When Pb(001)/C-terminated W2C(110) is calculated with r²SCAN+rVV10, the work of adhesion (at most twice the metal's surface energy) is 1.03 J/m².
We ran r²SCAN+rVV10 on Au(111)/TiSi(001) and found that its work of adhesion (at most twice the metal's surface energy) is 2.04 J/m².
When Sb(0001)/CoSi2(110) is calculated with r²SCAN+rVV10, the work of adhesion (at most twice the metal's surface energy) is 0.67 J/m².
We ran r²SCAN+rVV10 on Cd(0001)/Nb-terminated Nb2AlC(0001) and found that its work of adhesion (at most twice the metal's surface energy) is 1.03 J/m² and its contact angle is 0 degrees.